formula; space group; system; functional; remark; phonon frequency (below which 50% of the heat is carried) [THz]; phonon mean free path (below which 50% of the heat is carried) [nm]
hexagonal gallium(III) nitride; -; substitutional rhodium impurity at the gallium site, charge +2, no free-carrier scattering, 1e20 defects/cm³, 300 K, relaxation-time approximation; HSE06 (partly with r2SCAN force constants) + T-matrix and Boltzmann transport; "the same calculation in r2SCAN missed its lab check on dopants that give free carriers; the defect's scattering is probably a little low; from a small supercell, whose images affect the defect strongly"; 2.1; 1100
ZB indium(III) phosphide; -; substitutional arsenic impurity at the indium site, charge +2, no free-carrier scattering, 1e20 defects/cm³, 300 K, relaxation-time approximation; HSE06 (partly with r2SCAN force constants) + T-matrix and Boltzmann transport; "the same calculation in r2SCAN missed its lab check on dopants that give free carriers; the defect's scattering is probably a little low"; 1.2; 760
4H-silicon carbide; P63mc; substitutional vanadium impurity at the silicon site, 4H polytype, quasi-cubic (k) Si site, charge +1, no free-carrier scattering, 1e20 defects/cm³, 300 K, relaxation-time approximation; PBEsol (partly with r2SCAN force constants) + T-matrix and Boltzmann transport; "the same calculation in r2SCAN missed its lab check on dopants that give free carriers; the defect's scattering is probably a little low; from a small supercell, whose images affect the defect strongly"; 3.4; 970
monoclinic hafnia; -; substitutional yttrium impurity at the hafnium site, charge -1, no free-carrier scattering, 1e20 defects/cm³, 300 K, relaxation-time approximation; r2SCAN + T-matrix and Boltzmann transport; "this method missed its lab check on dopants that give free carriers; the defect's scattering is probably a little low; the host's anharmonic force constants fit less well than usual"; 2.2; 42
indium gallium zinc oxide; R3m; substitutional arsenic impurity at the zinc site, ordered model, charge +1, no free-carrier scattering, 1e20 defects/cm³, 300 K, relaxation-time approximation; r2SCAN + T-matrix and Boltzmann transport; "this method missed its lab check on dopants that give free carriers; the defect's scattering is probably a little low; the real, disordered material conducts heat much less well"; 1.3; 260
c-silicon; -; nitrogen interstitial, neutral, 1 unpaired electron, 1e20 defects/cm³, 300 K, relaxation-time approximation; HSE06 (partly with r2SCAN force constants) + T-matrix and Boltzmann transport; "the same calculation in r2SCAN missed its lab check; leaves out scattering by the defect's spin or reorientation; from a small supercell, whose images affect the defect strongly"; 1.7; 1900
monoclinic gallium(III) oxide; -; substitutional phosphorus impurity at the oxygen site, threefold (two tetrahedral Ga neighbors) O site, charge -1, P relaxed off the site, no free-carrier scattering, 1e20 defects/cm³, 300 K, relaxation-time approximation; r2SCAN + T-matrix and Boltzmann transport; "this method missed its lab check on dopants that give free carriers; the defect's scattering is probably a little low"; 2.0; 77
MgO; Fm-3m; Ca on Mg's site, neutral, 1e20 defects/cm³, 300 K, relaxation-time approximation; r2SCAN + T-matrix and Boltzmann transport; this method missed its lab check; 6.1; 38
zinc-blende AlP; F-43m; B on P's site, charge -2, no free-carrier scattering, 1e20 defects/cm³, 300 K, relaxation-time approximation; HSE06 (partly with r2SCAN force constants) + T-matrix and Boltzmann transport; "the same calculation in r2SCAN missed its lab check on dopants that give free carriers; the defect's scattering is probably a little low"; 2.7; 300
zinc blende aluminum antimonide; -; substitutional zinc impurity at the aluminum site, charge -1, no free-carrier scattering, 1e20 defects/cm³, 300 K, relaxation-time approximation; PBEsol (partly with r2SCAN force constants) + T-matrix and Boltzmann transport; "the same calculation in r2SCAN missed its lab check on dopants that give free carriers; the defect's scattering is probably a little low"; 1.1; 500
α-aluminum oxide; -; substitutional silicon impurity at the aluminum site, charge -1, no free-carrier scattering, 1e20 defects/cm³, 300 K, relaxation-time approximation; r2SCAN + T-matrix and Boltzmann transport; "this method missed its lab check on dopants that give free carriers; the defect's scattering is probably a little low"; 3.9; 52
wurtzite aluminum nitride; P63mc; substitutional silicon impurity at the nitrogen site, charge -1, no free-carrier scattering, 1e20 defects/cm³, 300 K, relaxation-time approximation; HSE06 (partly with r2SCAN force constants) + T-matrix and Boltzmann transport; "the same calculation in r2SCAN missed its lab check on dopants that give free carriers; the defect's scattering is probably a little low; the change in the bonds probably reaches beyond the atoms calculated"; 3.1; 470
BN; F-43m; interstitial Zn, charge +2, no free-carrier scattering, 1e20 defects/cm³, 300 K, relaxation-time approximation; PBEsol (partly with r2SCAN force constants) + T-matrix and Boltzmann transport; "the same calculation in r2SCAN missed its lab check on dopants that give free carriers; the defect's scattering is probably a little low; from a small supercell, whose images affect the defect strongly"; 9.6; 97
zinc blende gallium(III) phosphide; -; hydrogen interstitial, charge +1, no free-carrier scattering, 1e20 defects/cm³, 300 K, relaxation-time approximation; r2SCAN + T-matrix and Boltzmann transport; "this method missed its lab check on dopants that give free carriers; the defect's scattering is probably a little low; rough, as an atom is too loosely held to be harmonic"; 1.6; 210
zinc-blende GeSi; F-43m; C on Ge's site, ordered model, neutral, 1e20 defects/cm³, 300 K, relaxation-time approximation; r2SCAN + T-matrix and Boltzmann transport; "this method missed its lab check; the real, disordered material conducts heat much less well"; 1.7; 940
diamond (carbon); -; aluminum interstitial, charge -1, no free-carrier scattering, 1e20 defects/cm³, 300 K, relaxation-time approximation; r2SCAN + T-matrix and Boltzmann transport; this method missed its lab check on dopants that give free carriers; 4.4; 2100
wurtzite beryllia; P63mc; V_O, neutral, 1e20 defects/cm³, 300 K, relaxation-time approximation; r2SCAN + T-matrix and Boltzmann transport; "this method missed its lab check; a lower structure may have been missed; this charge state may not be the stable one"; 8.3; 58
rutile stannic oxide; -; substitutional gold impurity at the tin site, charge +1, no free-carrier scattering, 1e20 defects/cm³, 300 K, relaxation-time approximation; PBEsol (partly with r2SCAN force constants) + T-matrix and Boltzmann transport; "the same calculation in r2SCAN missed its lab check on dopants that give free carriers; the defect's scattering is probably a little low"; 2.7; 62
β-silicon nitride; -; substitutional gold impurity at the silicon site, charge -3, Au relaxed off the site, no free-carrier scattering, 1e20 defects/cm³, 300 K, relaxation-time approximation; r2SCAN + T-matrix and Boltzmann transport; "this method missed its lab check on dopants that give free carriers; the defect's scattering is probably a little low; this method makes the pure crystal's conductivity far too high"; 5.2; 25
cubic boron arsenide; F-43m; aluminum interstitial, charge +1, no free-carrier scattering, 1e20 defects/cm³, 300 K, relaxation-time approximation; PBEsol (partly with r2SCAN force constants) + T-matrix and Boltzmann transport; "the same calculation in r2SCAN missed its lab check on dopants that give free carriers; rough, as its electronic state depends on the k-points; the force constants are rough"; 1.9; 920
zinc blende indium(III) arsenide; F-43m; substitutional aluminum impurity at the indium site, neutral, 1e20 defects/cm³, 300 K, relaxation-time approximation; PBEsol (partly with r2SCAN force constants) + T-matrix and Boltzmann transport; "the same calculation in r2SCAN missed its lab check; the host's gap nearly or wholly closes in this functional"; 0.95; 320
zinc-blende GaAs; F-43m; N on As's site, neutral, 1e20 defects/cm³, 300 K, relaxation-time approximation; PBEsol (partly with r2SCAN force constants) + T-matrix and Boltzmann transport; the same calculation in r2SCAN missed its lab check; 1.4; 260
cubic aluminum arsenide; -; hydrogen interstitial, charge +1, no free-carrier scattering, 1e20 defects/cm³, 300 K, relaxation-time approximation; r2SCAN + T-matrix and Boltzmann transport; "this method missed its lab check on dopants that give free carriers; the defect's scattering is probably a little low; rough, as an atom is too loosely held to be harmonic"; 2.6; 120